Hf0.9Al0.1O1.95 on a GaN substrate; DFT-r2SCAN (remark: a learned potential made the glass); density of the dielectric 8.418 g/cc; electronic dielectric constant of the gate insulator 3.997
Be0.6Nb0.4O1.6 on a GaN substrate; DFT-r2SCAN (remark: a learned potential made the glass); density of the dielectric 3.316 g/cc; electronic dielectric constant of the gate insulator 3.282